Calculated properties

monoclinic ZrO₂, Se_O center, charge -1, spin 1/2, on the O site with 3 Zr at a mean 2.09 Å, about C1 symmetry, nucleus: Zr with 7 O at 2.04 to 2.34 Å and 1 Se at 3.42 Å, 4.03 Å from the atom with the most spin by HSE06 hybrid DFT (remark: hardly checked against measurements for such a metal; much of the isotropic part may be the PAW potential's error; the isotropic part is numerically unsure by about 3 MHz; the orbital term is left out, and may be large; the isotropic part lacks core polarization) -> ⁹¹Zr isotropic hyperfine coupling constant 3.21 MHz
CoSi₂(001)/Pca2_1-Hf₀.₅Zr₀.₅O₂(001)/CoSi₂(001) junction in short circuit with Si termination of both electrodes, 8 cation planes thick, ordered alloy, fluorite-type CoSi2 strained to fit the film, abrupt single-domain model, polarization counted from cubic fluorite, with 1/2 H added for each outermost cation at its top interface, polarized toward the top interface by r²SCAN+rVV10 (remark: not checked against measurements; the electrode is strained by up to 5.1%; includes any change in the interface's reconstruction) -> hydrogenation energy of the interface relative to the stoichiometric one, referenced to H₂ at 0 K, uncorrected 0.38 eV per H added
amorphous Ga-Zn oxide (Ga:Zn = 1:5), Zn atom (bonded to 4 O; 2.52 Å from the defect) at an O vacancy holding one H (charge +1; as H on metal; the missing O was bonded to 1 Ga and 3 Zn; nearest metals Ga at 1.8 Å, Zn at 2.0 Å, Zn at 2.5 Å, Zn at 2.7 Å and Ga at 3.2 Å) by r2SCAN meta-GGA (remark: such values missed their lab check; a learned potential made the glass) -> ⁶⁷Zn NMR quadrupolar coupling parameter C_Q 28.8 MHz, asymmetry parameter of the nuclear quadrupole interaction 0.76
amorphous In-Ga-Zn oxide (In:Ga:Zn = 1:1:2), O atom (bonded to 1 In and 2 Zn; 3.62 Å from the defect) at an O vacancy with one H 3.1 Å away (charge -1; as H on metal; the missing O was bonded to 1 In, 1 Ga and 2 Zn; the metals nearest to the vacant site are In at 1.7 Å, In at 2.1 Å, Zn at 2.2 Å, Ga at 2.7 Å and Zn at 3.2 Å) by LAK on r²SCAN geometries (remark: such values missed their lab check; a learned potential made the glass; metals trap two of the electrons, and in HSE06 such forms are almost never as stable as charge +1; includes a lasting rearrangement of the glass) -> ¹⁷O quadrupolar coupling constant C_Q 4.46 MHz
polar orthorhombic HfO₂ (Pca2₁), C_O-Zr_Hf associate, charge +1, spin 1/2, on the O site with 4 Hf at a mean 2.18 Å, about C1 symmetry, nucleus: Zr with 7 O at 1.97 to 2.80 Å and 1 C at 2.25 Å, part of the defect, 2.25 Å from the atom with the most spin by HSE06 hybrid DFT (remark: the electron may be partly the host's own; the isotropic part lacks core polarization) -> b(⁹¹Zr) (axial hf coupling, A∥ = a + 2b) -0.48 MHz
N(CH₃)₂–MoSi₂(110) adsorption system (tetragonal substrate, molybdenum/silicon surface termination) by rev-vdW-DF2 -> net adsorbate charge (Bader partitioning of the electron density) -0.35 e, Δφ on adsorption at 1.25 nm² per adsorbate -0.34 eV, highest harmonic vibrational frequency of the adsorbate 2975 cm⁻¹
bixbyite In₂O₃ (Ia-3), Al_In-Ga_In associate, charge +1, spin 1/2, on the In site with 6 O at a mean 2.18 Å and the In site with 6 O at a mean 2.19 Å, about C1 symmetry, nucleus: In with 6 O at 2.09 to 2.36 Å, 4.77 Å from the atom with the most spin by HSE06 hybrid DFT (remark: the isotropic part lacks core polarization) -> ¹¹⁵In hyperfine A-tensor eigenvalue with the smallest absolute value -40.6 MHz, ¹¹⁵In A-tensor principal component (middle in magnitude) -46.2 MHz, largest-magnitude principal value of the ¹¹⁵In hyperfine tensor -47.0 MHz
bare Cu(100) slab, surface Cu atom (bonded to 8 Cu, and to N and Si of the adsorbate; level with the adsorbate-free surface's top heavy atom) beside reacted trisilylamine (split into H8NSi3 (on Cu) and H (on Cu)), surface concentration Γ = 0.99 nm⁻² by RPBE ΔSCF on r²SCAN+rVV10 geometries (remark: its lab check passed, but had no case like this; other products may be lower) -> Cu 2p3/2 binding energy (referenced to the Fermi level, calibrated to one measured line) 932.76 eV, EB(Cu 2p3/2) − EB(substrate Cu 2p3/2) -0.06 eV
α-Al₂O₃ (R-3c), Ga_Al-Mg_Al associate, charge +2, spin 3/2, about C1 symmetry, nucleus: O with 4 Al at 1.87 to 2.02 Å, 4.47 Å from the atom with the most spin by DD-PBE0 on HSE06 geometries -> isotropic hyperfine parameter a for ¹⁷O -6.69 MHz, axial component of the ¹⁷O hyperfine tensor, (A∥ − A_iso)/2 -6.45 MHz, ¹⁷O quadrupole coupling constant -0.99 MHz, atomic spin population (Voronoi partitioning) 0.107 electrons
Al₃Ir (P6₃/mmc), freestanding 0.6-nm-diameter nanowire oriented along the [2-1-10] direction, wire stoichiometry Al₆Ir₂, 8 atoms in the 1D unit cell by PBEsol on rescaled r²SCAN geometries (remark: this method missed its lab check on elements' work functions) -> workfunction ϕ 4.24 eV
amorphous In-Ga-Zn-O (In:Ga:Zn = 1:4:1), O atom (bonded to 1 In and 2 Ga at 1.86 to 2.17 Å), pristine structure from quench run 3 by r²SCAN with semicore states (remark: such values missed their lab check; a learned potential made the glass; the sign means little, as η is near 1) -> ¹⁷O quadrupolar coupling constant C_Q 2.50 MHz
α-quartz SiO₂, Zr_Si-Zr_Si associate, most stable configuration of each charge state by DD-r²SCAN (remark: the supercell may bias an open shell's anisotropy; depends on the cell's size; not checked against measurements) -> ∂E^f/∂ε_biax, (001) plane, tensile ε > 0, q = +1, EF = VBM -107 meV/%, strain derivative of the defect formation energy for uniaxial stress along [100] (tensile strain positive), charge state +1, EF at the VBM, minimum over defect orientations -93 meV/%, maximum strain derivative of the defect formation energy over orientations, uniaxial tension along [100], charge state +1, Fermi level at the VBM -4 meV/%
amorphous oxide of In and Ga in the atomic ratio 1:5, O atom (bonded to 3 Ga at 1.81 to 1.94 Å) (the lower in coupling of 2 such), pristine structure from quench run 3 by LAK on r²SCAN geometries (remark: such values missed their lab check; a learned potential made the glass) -> ¹⁷O quadrupolar coupling constant C_Q 4.00 MHz
rutile SnO2 (P42/mnm), Ir on Sn's site, charge +1, spin 1, about D2h symmetry, nucleus: Sn with 6 O at 2.06 to 2.08 Å, 5.87 Å from the atom with the most spin, mean of 4 alike by DD-PBE0 on HSE06 geometries -> atomic spin population (Voronoi partitioning) 0.000 electrons
hexagonal La₂O₃, Hf_La-V_O associate, charge 0, spin 1/2, on the O site with 4 La at a mean 2.39 Å, about Cs symmetry, nucleus: La with 6 O at 2.34 to 2.76 Å, 3.86 Å from the atom with the most spin by PBEsol on HSE06 geometries (remark: this charge is never the stable one) -> atomic spin population (Voronoi partitioning) 0.077 electrons
amorphous oxide of Ga and Zn in the atomic ratio 5:1, O atom (bonded to 3 Ga; 2.35 Å from the defect) at interstitial H (charge -1; as H on metal; nearest metals Ga at 1.6 Å, Ga at 2.3 Å, Ga at 2.6 Å, Ga at 3.0 Å and Ga at 3.2 Å) by r2SCAN meta-GGA (remark: such values missed their lab check; a learned potential made the glass; usually not the lowest form at this charge) -> ¹⁷O quadrupolar coupling constant C_Q 5.51 MHz, asymmetry parameter of the nuclear quadrupole interaction 0.31
amorphous In-Ga-Zn-O (In:Ga:Zn = 2:1:1), Ga atom (bonded to 4 O and 1 H; to 5 O without the defect; 1.77 Å from the defect) at an O vacancy holding one H (charge +1; as H on metal; the missing O was bonded to 1 In, 2 Ga and 1 Zn; nearest metals Ga at 1.8 Å, Zn at 1.8 Å, In at 2.2 Å, Ga at 2.9 Å and In at 3.7 Å) by r2SCAN meta-GGA (remark: such values missed their lab check; a learned potential made the glass) -> ⁷¹Ga QCC (C_Q) 32.6 MHz, asymmetry parameter of the nuclear quadrupole interaction 0.35
ScAl (Pm-3m), La_Al center by r2SCAN meta-GGA (remark: not checked against measurements; may not be converged with the cell's size) -> defect formation energy of dissolved La, chemical potentials fixed by bulk La and bulk Al 2.80 eV
HfZrO4 (Pc), C on O's site next to N on O's site, polar orthorhombic phase, Hf and Zr in alternate (001) planes, charge -1, at a 4-fold site of O and a 3-fold site of O, C1 symmetry, atom: the defect's C, with 1 N, 4 Zr, 2 Hf and 3 O as neighbours by r2SCAN meta-GGA -> on-site IFC along the stiffest principal axis (rest of the lattice fixed) 23.3 eV/Å², second-largest eigenvalue of the single-atom Hessian (all other atoms frozen) 14.1 eV/Å², minimum principal value of the onsite force-constant tensor Φii (all other atoms clamped) 8.97 eV/Å²
Y,H-codoped polar orthorhombic HfO₂ (Pca2₁) with Y on 6.25% of cation sites and H on 3.12% of anion sites, zero stress, single Hf₃₀Y₂O₆₂H₂ SQS, single domain, axis 1 ∥ long axis, axis 3 ∥ P (fluorite reference) by DFT (PBEsol) (remark: not checked against measurements) -> elastic stiffness constant C11 374 GPa, elastic stiffness constant C22 385 GPa, elastic stiffness constant C33 378 GPa, elastic stiffness constant C23 129 GPa, elastic stiffness constant C13 115 GPa, elastic stiffness constant C12 148 GPa
gaseous Mn(OH)(Me-amd), name: (N,N'-dimethylacetamidinato)(hydroxo)manganese by ωB97M-V//ωB97X-D3(BJ) (remark: spin-contaminated) -> change in cation energy upon geometry optimization from the neutral structure -0.40 eV
amorphous oxide of In and Zn in the atomic ratio 1:2, hydroxyl's O at interstitial H (charge +1) by r²SCAN with half a core hole (remark: such values missed their lab check; a learned potential made the glass; some sites aren't minima in HSE06; some sites include a lasting rearrangement of the glass) -> O K-edge XAS onset energy averaged over 27 sites (at a cross section of 0.25 Mb, broadened by 1 eV, aligned to the experimental ZnO peak) 533.45 eV, O K-edge onset (σ = 0.25 Mb, 1 eV broadening, calibrated to expt. ZnO peak, min. of 27 sites) 532.62 eV, highest O K-edge XAS onset energy among 27 sites (at a cross section of 0.25 Mb, broadened by 1 eV, aligned to the experimental ZnO peak) 534.15 eV, 1σ scatter of the O K-edge XAS onset over 27 sites 0.38 eV, photon energy at which the O K-edge absorption cross-section rises to 0.25 Mb (mean of the 3 sites where the absorber is bonded to 2 In, 1 eV broadening, calibrated on the experimental ZnO peak) 532.98 eV, average O K-edge NEXAFS onset energy (6 sites each bonded to 2 In and 1 Zn, 0.25 Mb cross-section criterion, 1 eV broadening, aligned using the experimental ZnO peak) 533.43 eV
bare Ru(0001) slab, O atom (bonded to C and Hf, and to Ru of the surface; one of 3 alike) of intact adsorbed Hf(OEt)4, surface concentration Γ = 0.63 nm⁻² by RPBE ΔSCF on r²SCAN+rVV10 geometries (remark: its lab check passed, but had no case like this) -> O 1s binding energy (referenced to the Fermi level, calibrated to one measured line) 530.98 eV
transition state of the gas-phase ligand exchange Rh(C2H4)2(acac) + GeH4 → RhH(C2H4)2 + GeH3OC(CH3)(CHC(CH3)(O)), singlet path, step 1 of 2; acac: acetylacetonate by ωB97X-D3(BJ) -> d(Rh–O) for the bond broken by the reaction 2.04 Å, Mayer bond order of the Rh–O bond broken in the reaction 0.78, d(Ge–H) for the bond broken by the reaction 1.70 Å, Mayer bond order of the Ge–H bond broken in the reaction 0.52, Rh–H distance (bond formed in the reaction) 1.67 Å, Mayer bond order for the rhodium–hydrogen bond established in the course of the reaction 0.43
rutile GeO2 (P42/mnm), Pt on Ge's site, charge +1, spin 1/2, about D2h symmetry, nucleus: Ge with 6 O at 1.85 to 1.92 Å, 3.48 Å from the atom with the most spin, mean of 4 alike by DD-PBE0 on HSE06 geometries -> CQ(⁷³Ge) 15.8 MHz, atomic spin population (Voronoi partitioning) -0.002 electrons
dissociation of adsorbed Ir(hfac)(CO)₂ into adsorbed Ir(CF₃C(O)CC(CF₃)O)(CO)₂ and adsorbed H on Ir(211) carrying 2.2 preadsorbed B atoms per nm², 1.82 nm² cell, hfac: hexafluoroacetylacetonate by RPBE//rev-vdW-DF2 -> activation barrier relative to the adsorbed reactant 2.01 eV, apparent activation barrier, referenced to the gas-phase reactant 0.39 eV
gaseous HfF(NMe2)2, name: bis(dimethylamido)fluorohafnium by binary-encounter-Bethe (BEB) theory on G0W0 levels//ωB97X-D3(BJ) (remark: not checked against measurements) -> maximum total electron-impact ionization cross section 23.4 Å², peak position of the electron-impact ionization cross section 74 eV
amorphous oxide of In and Zn in the atomic ratio 2:1, O atom (bonded to 4 In; 3.92 Å from the defect) at an O vacancy holding one H (charge -1; as H on metal; the missing O was bonded to 2 In and 1 Zn; nearest metals In at 1.4 Å, In at 2.0 Å, Zn at 3.1 Å, Zn at 3.2 Å and In at 3.7 Å) by r2SCAN meta-GGA (remark: not checked against measurements; a learned potential made the glass; metals trap two of the electrons, and in HSE06 such forms are almost never as stable as charge +1; includes a lasting rearrangement of the glass; without the cell's charged background, about 0.2 eV higher per unit of positive charge; with the core hole its sign may differ) -> initial-state O 1s core-level binding energy shift relative to the O average in the defect-free film 0.14 eV, change in the atom's initial-state O 1s binding energy on introducing the defect 0.02 eV
wurtzite AlN (P6₃mc), Sb_N center, spin-1/2 center with charge -1, near-Cs symmetry by PBEsol on HSE06 geometries -> total spin population on the Al atoms 0.61 electrons, total spin population on the N atoms 0.39 electrons, total spin population on the Sb atoms 0.00 electrons
aqueous cleavage of the Si-O bond of Si(OH)3-OAs(OH)2 (a cluster model of arsenic-doped oxide) by HO2⁻ (keeping its O-O bond), 3 additional explicit water molecules, 1 M etchant, associative mechanism by ωB97M-V/SMD//B3LYP-D4 (remark: this method missed its lab check) -> electronic energy ΔE of the prereaction complex referenced to the free reactants -89.6 kJ/mol, electronic energy of the first transition state (Si-O bond formation) relative to the separated reactants -53.2 kJ/mol, electronic energy change on forming the intermediate adduct from the isolated reactants -71.5 kJ/mol, electronic energy of the silicon–oxygen bond cleavage transition state (TS2) referenced to the infinitely separated reactants -38.8 kJ/mol, ΔE_elec of the product complex vs. separated reactants -68.2 kJ/mol
MoP (P-6m2), free-standing 3.02 nm thick (0001) film, 19 atomic layers, both faces Mo-terminated, with 5.5 N atoms/nm² adsorbed in an ordered layer on the top face, 300 K, current along [11-20] by RPBE on rescaled r²SCAN geometries (remark: not checked against measurements) -> G_ball/W (ΔEF = -0.2 eV) 19.1 G₀/nm, G_ball/W (ΔEF = -0.1 eV) 20.0 G₀/nm, G_ball/W (ΔEF = +0.1 eV) 18.9 G₀/nm, G_ball/W (ΔEF = +0.2 eV) 17.9 G₀/nm
amorphous In-Ga-Zn-O (In:Ga:Zn = 1:3:6), Zn atom (bonded to 4 O; 2.37 Å from the defect) at interstitial H (charge +1; as a hydroxyl; nearest metals Zn at 2.4 Å, Zn at 2.4 Å, Zn at 2.5 Å, Ga at 2.6 Å and Zn at 2.6 Å) by HSE06 on r²SCAN geometries (remark: such values missed their lab check; a learned potential made the glass) -> ⁶⁷Zn NMR quadrupolar coupling parameter C_Q 26.5 MHz